First-principles data

- NiAl (nickel monoaluminide) (space group No. 221), surface step with line direction [001] on the (110) plane, unreconstructed monolayer-high step on vicinal (320) with 10.1 Å wide terraces, second most favorable edge termination in PBEsol at the midpoint of the chemical potential range, 8-fold Ni as its least coordinated atom, Al-deficient by 0.5 atoms per step repeat compared with bulk plus terraces: r2SCAN+rVV10 on rescaled PBEsol geometries (remark: this method missed its lab check) step formation energy per period (chemical potentials midway between the pure elements' limits) 980 meV, step formation energy per length (chemical potentials midway between the pure elements' limits) 343.0 meV/Å, step formation energy per period (Ni-rich, at pure Ni's chemical potential) 636 meV, step formation energy per period (Al-rich, at pure Al's chemical potential) 1324 meV
- RuAl (ruthenium aluminide) (space group No. 221), surface step with line direction [1-10] on the (110) plane, unreconstructed monolayer-high step on vicinal (3 3 -1) with 8.9 Å wide terraces, second most favorable edge termination in PBEsol at the midpoint of the chemical potential range, 7-fold Ru as its least coordinated atom, Al-deficient by 0.5 atoms per step repeat compared with bulk plus terraces: LDA on rescaled PBEsol geometries (remark: the same calculation in r2SCAN+rVV10 missed its lab check) step formation energy per period (chemical potentials midway between the pure elements' limits) 1663 meV, step formation energy per length (chemical potentials midway between the pure elements' limits) 397.1 meV/Å, step formation energy per period (Ru-rich, at pure Ru's chemical potential) 1349 meV, step formation energy per period (Al-rich, at pure Al's chemical potential) 1977 meV